Computed values

According to r²SCAN+rVV10, CaAu2GeSe2S2 (C2) (remark: without LO-TO splitting) has a maximum zone-center phonon frequency (no LO-TO splitting) of 360 1/cm.

At the r2SCAN meta-GGA level, LaZr2F11 (Ibam) shows a root-mean-square displacement of lanthanum atoms along a at 298 K of 0.073 Å, an rms vibrational amplitude of La in the b direction at 298 K of 0.072 Å, an rms displacement of La along c at 298 K of 0.070 Å, a root-mean-square displacement of zirconium atoms along a at 298 K of 0.058 Å, an rms vibrational amplitude of Zr in the b direction at 298 K of 0.063 Å and an rms displacement of Zr along c at 298 K of 0.086 Å.

At the r2SCAN meta-GGA level, YCuIn (P-62m) shows an rms displacement of Y along c at 298 K of 0.085 Å, an Y RMS displacement ⊥ c at 298 K of 0.086 Å, an rms displacement of Cu along c at 298 K of 0.108 Å, a Cu RMS displacement ⊥ c at 298 K of 0.092 Å, an rms displacement of In along c at 298 K of 0.095 Å and an In RMS displacement ⊥ c at 298 K of 0.084 Å.

At the r2SCAN meta-GGA level, TiNiGe half-Heusler shows a clamped-ion dielectric permittivity ε(∞) of 19.8, a lattice contribution to the permittivity ε_latt of 6.45, a refractive index (RI) of 4.45, a birefringence δ of 0.000, a sub-bandgap reflectance of 0.401 and an electronic contribution to the polarizability of 9.13 Å³ per formula unit.

At the PBEsol with spin–orbit coupling level, InSnSb (P3m1) shows an electron–phonon mass-enhancement parameter λ of 0.68, a share of the total EPC constant due to the three lowest-frequency phonon branches of 55 %, a superconducting transition temperature of 1.7 K, a T_c^aniso of 1.7 K, a McMillan T_c of 2.0 K and an Allen-Dynes superconducting critical temperature of 2.0 K. Measurements on InSnSb (A5, I41/amd) find a superconducting temperature of 2.5 K.

At the r²SCAN with spin–orbit coupling level, holes in the valence band of C2H9NO6P2 (P-1) shows a thermopower S with 1e+18 carriers/cm³ at 300 K of 669 μV/K, a thermopower S with 1e+19 carriers/cm³ at 300 K of 471 μV/K, a thermopower S with 1e+20 carriers/cm³ at 300 K of 276 μV/K and a thermopower S with 1e+21 carriers/cm³ at 300 K of 99 μV/K.

According to r2SCAN meta-GGA, tin disulfide (Fd-3m) has a highest lattice vibrational frequency of 340 1/cm, a maximum ω_LO(Γ) of 336 1/cm, a centroid of the phonon DOS of 209 1/cm, a Debye temperature θ_D from the average phonon frequency of 402 K, a largest phonon band gap of 14 1/cm and a zero-point vibrational energy of 38.9 meV per atom.

At the r2SCAN meta-GGA level, aluminum monoxycarbide (I-42d) shows a clamped-ion dielectric permittivity ε(∞) of 5.07, a lattice contribution to the permittivity ε_latt of 5.67, a refractive index (RI) of 2.25, a birefringence δ of 0.039, a sub-bandgap reflectance of 0.148 and an electronic contribution to the polarizability of 6.14 Å³ per formula unit. Measurements on Al2CO (hexagonal, P63mc) find a refractive index of 2.11 (at 589 nm, in the basal plane).

At the HSE06 hybrid DFT level, wurtzite-derived Zn2PN3 shows a clamped-ion dielectric permittivity ε(∞) of 4.76, a refractive index (RI) of 2.18, a birefringence δ of 0.016, a sub-bandgap reflectance of 0.138 and an electronic contribution to the polarizability of 8.32 Å³ per formula unit.

According to r2SCAN meta-GGA, LaMnN2 (Pmmn) has a root-mean-square displacement of nitrogen atoms along a at 298 K of 0.084 Å, an rms vibrational amplitude of N in the b direction at 298 K of 0.068 Å and an rms displacement of N along c at 298 K of 0.079 Å.

At the r²SCAN+U level, BaSm2CoO5 (Immm) (remark: has imaginary modes; without LO-TO splitting) shows a maximum zone-center phonon frequency (no LO-TO splitting) of 741 1/cm.

According to r²SCAN+U, CuNiCr2O8 (C2/m) has an average volume per atom of 11.7 A^3/atom.